First-principles data

We ran HSE06 on the V_C× defect (site 4 of 4) in Nb3Mo3Al2C4 (space group P3m1, #156) (relative to the pure elements, supercell of 48 atoms) (remark: doubtful: it includes the strain energy of another functional's geometry) and found that its defect formation energy is -0.05 eV.